Within r²SCAN, a neutral Te-on-S antisite in Cd2Zn2STe3 (space group Pm) (32-atom cell) is found to have a mean outward shift of the defect site's first shell of neighbours of 0.226 Å and a largest shift of a host atom of 0.244 Å.
A neutral vacant Ti site (Va$_{Ti}$) in B3 TiC (simulation box of 54 atoms) was studied in r²SCAN, where its mean outward shift of the defect site's first shell of neighbours equals 0.258 Å and its largest shift of a host atom equals 0.258 Å.
A neutral vacant Cr site (Va$_{Cr}$) in Cr1 F1 O4 Y1 (space group C2/m) (simulation box of 28 atoms) was studied in HSE06, where its mean outward shift of the defect site's first shell of neighbours equals -0.733 Å and its largest shift of a host atom equals 1.864 Å.
Within r²SCAN, a neutral vacant Ag site (Va$_{Ag}$) (5-fold site) in Ag3 Al1 Ca2 Ga4 (space group P$\bar{4}$m2) (simulation box of 30 atoms) is found to have a mean outward shift of the defect site's first shell of neighbours of -0.181 Å and a largest shift of a host atom of 0.214 Å.
A neutral Si-on-Sn antisite (Si$_{Sn}$) (site 2 of 4) in Ge5 Si1 Sn4 (space group Cm) (simulation box of 30 atoms) was studied in r²SCAN, where its mean outward shift of the defect site's first shell of neighbours equals -0.181 Å and its largest shift of a host atom equals 0.184 Å.
Within r²SCAN, a neutral Zr-on-Nb antisite (Zr$_{Nb}$) in N5 Nb1 Ti2 Zr2 (space group R3m) (simulation box of 40 atoms) is found to have a mean outward shift of the defect site's first shell of neighbours of 0.018 Å.
Within r²SCAN, a neutral Co-on-Ca antisite (Co$_{Ca}$) in Ca1 Co4 La1 (space group F$\bar{4}$3m) (simulation box of 24 atoms) is found to have a mean outward shift of the defect site's first shell of neighbours of -0.070 Å and a largest shift of a host atom of 0.175 Å.
Within r²SCAN, a neutral Au-on-Pd antisite (Au$_{Pd}$) (next to 2 Au and 6 Sn) in Ag1 Au1 Pd2 Sn4 (space group P2/m) (simulation box of 32 atoms) is found to have a mean outward shift of the defect site's first shell of neighbours of 0.057 Å and a largest shift of a host atom of 0.097 Å.
A neutral Se-on-Te antisite (site 2 of 4) in Cd6ZnSe3Te4 (space group P1) (28-atom cell) was studied in r²SCAN, where its mean outward shift of the defect site's first shell of neighbours equals -0.136 Å and its largest shift of a host atom equals 0.153 Å.
Within r²SCAN, a neutral vacant Sn site (Va$_{Sn}$) in Ag1 Sn1 Y2 (space group P4/mmm) (simulation box of 32 atoms) is found to have a mean outward shift of the defect site's first shell of neighbours of -0.020 Å and a largest shift of a host atom of 0.117 Å.
Within r²SCAN, a neutral vacant Si site (Va$_{Si}$) in Ca1 Ni1 Rh1 Si2 (space group I$\bar{4}$m2) (simulation box of 25 atoms) is found to have a mean outward shift of the defect site's first shell of neighbours of 0.082 Å and a largest shift of a host atom of 0.184 Å.
Within r²SCAN, a neutral Ni-on-Ge antisite (Ni$_{Ge}$) (4-fold site) in Ca2 Cu1 Ge3 Ni4 (space group P$\bar{4}$m2) (simulation box of 30 atoms) is found to have a mean outward shift of the defect site's first shell of neighbours of 0.007 Å and a largest shift of a host atom of 0.159 Å.
A neutral vacant Ge site (Va$_{Ge}$) (site 2 of 4) in Ge8 Si7 Sn1 (space group P3m1) (simulation box of 32 atoms) was studied in r²SCAN, where its mean outward shift of the defect site's first shell of neighbours equals -0.037 Å and its largest shift of a host atom equals 0.296 Å.
Within r²SCAN, a neutral vacant Ni site (Va$_{Ni}$) (site 3 of 3) in Ni3 Zn1 (space group I4/mmm) (simulation box of 32 atoms) is found to have a mean outward shift of the defect site's first shell of neighbours of -0.017 Å and a largest shift of a host atom of 0.059 Å.
A neutral La-on-Ru antisite (7-fold site) in La8Ru3Pt2 (space group P-1) (26-atom cell) was studied in r²SCAN (remark: doubtful: the result may have an error that comes from the set-up or the analysis), where its mean outward shift of the defect site's first shell of neighbours equals 0.400 Å.
A neutral Zn vacancy in Mg7Zn (space group P-6m2) (48-atom cell) was studied in r²SCAN, where its mean outward shift of the defect site's first shell of neighbours equals 0.033 Å and its largest shift of a host atom equals 0.039 Å.
A neutral Ag vacancy (site 2 of 3) in HfAg3 (space group P4/nmm) (32-atom cell) was studied in r²SCAN, where its mean outward shift of the defect site's first shell of neighbours equals -0.156 Å and its largest shift of a host atom equals 0.195 Å.
Within r²SCAN, a neutral C vacancy (site 2 of 3) in HfZrCN (space group P3m1) (36-atom cell) is found to have a mean outward shift of the defect site's first shell of neighbours of 0.097 Å and a largest shift of a host atom of 0.117 Å.
A neutral I vacancy (site 2 of 2) in CsAuI4O12 (space group C2) (36-atom cell) was studied in PBEsol, where its mean outward shift of the defect site's first shell of neighbours equals -0.820 Å and its largest shift of a host atom equals 1.563 Å.
Within r²SCAN, a neutral Mg-on-Ag antisite (Mg$_{Ag}$) (next to 6 Ag and 6 Ga) in Ag5 Ga6 Mg1 (space group C2/m) (simulation box of 36 atoms) is found to have a mean outward shift of the defect site's first shell of neighbours of 0.018 Å and a largest shift of a host atom of 0.063 Å.
Within r²SCAN, a neutral vacant Zr site (Va$_{Zr}$) (site 2 of 2) in Cu1 Ga1 Zr1 (space group Imm2) (simulation box of 24 atoms) is found to have a mean outward shift of the defect site's first shell of neighbours of -0.004 Å and a largest shift of a host atom of 0.089 Å.
Within r²SCAN, a neutral Cu-on-Rh antisite (Cu$_{Rh}$) in Al8 Cu1 Rh2 (space group C2/m) (simulation box of 33 atoms) is found to have a mean outward shift of the defect site's first shell of neighbours of 0.020 Å and a largest shift of a host atom of 0.094 Å.
A neutral vacant N site (Va$_{N}$) in Z phase (NbCrN) (simulation box of 24 atoms) was studied in r²SCAN, where its mean outward shift of the defect site's first shell of neighbours equals -0.014 Å and its largest shift of a host atom equals 0.068 Å.
Within r²SCAN, a neutral Sn vacancy (site 6 of 6) in Sn3Ge2 (space group C2) (30-atom cell) is found to have a mean outward shift of the defect site's first shell of neighbours of -0.419 Å and a largest shift of a host atom of 0.643 Å.
A neutral vacant S site (Va$_{S}$) (next to 2 Mo and 1 V) in Mo1 Re1 S8 V2 (space group Pmm2) (simulation box of 24 atoms) was studied in r²SCAN+rVV10, where its mean outward shift of the defect site's first shell of neighbours equals 0.025 Å and its largest shift of a host atom equals 0.101 Å.
Within r²SCAN, a neutral Y-on-In antisite (Y$_{In}$) in In1 P1 Y2 (space group R$\bar{3}$m) (simulation box of 28 atoms) is found to have a mean outward shift of the defect site's first shell of neighbours of 0.117 Å and a largest shift of a host atom of 0.358 Å.
Within r²SCAN, a neutral vacant As site (Va$_{As}$) (4-fold site) in As4 Cu2 Sr3 Zn2 (space group P$\bar{3}$m1) (simulation box of 33 atoms) is found to have a mean outward shift of the defect site's first shell of neighbours of -0.186 Å and a largest shift of a host atom of 0.574 Å.
Within r²SCAN, a neutral Ru vacancy in RuRhCo (space group I4mm) (27-atom cell) is found to have a mean outward shift of the defect site's first shell of neighbours of 0.006 Å and a largest shift of a host atom of 0.066 Å.
Within r²SCAN, a neutral Al-on-Sc antisite (Al$_{Sc}$) (next to 8 Sc and 4 Sn) in Al1 Sc6 Sn1 (space group P4/mmm) (simulation box of 32 atoms) is found to have a mean outward shift of the defect site's first shell of neighbours of -0.062 Å and a largest shift of a host atom of 0.099 Å.
Within r²SCAN, a neutral vacant N site (Va$_{N}$) (site 2 of 4) in Al3 Ga2 N4 P1 (space group R3m) (simulation box of 30 atoms) is found to have a mean outward shift of the defect site's first shell of neighbours of -0.158 Å and a largest shift of a host atom of 0.517 Å.
A neutral Br-on-Cl antisite (Br$_{Cl}$) in Br1 Cl2 Rb1 (space group R$\bar{3}$m) (simulation box of 48 atoms) was studied in r²SCAN, where its mean outward shift of the defect site's first shell of neighbours equals 0.026 Å and its largest shift of a host atom equals 0.106 Å.
Within r²SCAN, a neutral Ti-on-vanadium antisite (Ti$_{V}$) in Mn1 Ti1 V2 (space group Immm) (simulation box of 36 atoms) (remark: doubtful: the result may have an error that comes from the set-up or the analysis) is found to have a mean outward shift of the defect site's first shell of neighbours of 0.024 Å.